Calculated properties

[RPBE//rev-vdW-DF2] atomic Si adsorbed on Co/Si-terminated CoSi(100) (remark: the same calculation in rev-vdW-DF2 missed its lab check): E_form using SiH4 gas and H2 gas as references = -0.05 eV
[rev-vdW-DF2] Ir(cod) adsorbed on Ir(211), cod: 1,5-cyclooctadiene (remark: this method missed its lab check): formation energy relative to Ir(s), CH4(g) and H2(g) = 5.30 eV
[RPBE//rev-vdW-DF2] Co(CO)3 adsorbed on the Si-terminated CoSi2(111) surface (remark: the same calculation in rev-vdW-DF2 missed its lab check; some starts fell apart, so it may be short-lived): reaction energy to form it from solid cobalt and gaseous CH4, H2O and H2 = 5.31 eV
[r2SCAN meta-GGA] interstitial F in amorphous InGaZnO4, at a site where it rests at charge -1 as a fluoride ion, with F bonded to Ga at 1.91 Å, Zn at 2.09 Å, Fermi level at the conduction band minimum, against ½F2 (remark: a learned potential made the glass; not checked against measurements; one site in one model): E_f (q = -1) = -3.25 eV
[HISS] self-localized holes in the peroxide configuration (q = +2) in an amorphous In-Zn-O network with 1 In to every 2 Zn, location: within a few Å of O (VBM site), original bonds: Zn 1.87 Å, Zn 1.90 Å, Zn 1.92 Å, Fermi level: CBM, reference: defect-free film (remark: a learned potential made the glass; not checked against measurements, and a related check on crystals missed; one site in one model): E_f (q = +2) = 3.30 eV
[r2SCAN+rVV10//rev-vdW-DF2] Mo(110) with adsorbed BHBr (remark: the same calculation in rev-vdW-DF2 missed its lab check): energy of formation from BH3(g), HBr(g) and H2(g) = -3.30 eV
[optB88-vdW//rev-vdW-DF2] Al(C2H5)3F adsorbed on Al-terminated Al3Ta(110) (remark: the same calculation in rev-vdW-DF2 missed its lab check): reaction energy to form it from solid aluminum and gaseous CH4, HF and H2 = 0.76 eV
[HSE06 hybrid DFT] Ga vacancy near the interface of Al2O3 on GaN(0001), 1.6 Å into the GaN from interface 2, the N face, (000-1), of GaN against Al2O3, at a site bonded to 4 N, Fermi level at the VBM of GaN, against α-Ga (remark: one site in one model; the defect moves or rebonds away from this site; not converged with the cell's size; a hybrid's energy for a metal is a doubtful reference; not checked against measurements): E_f (q = +4) = 2.96 eV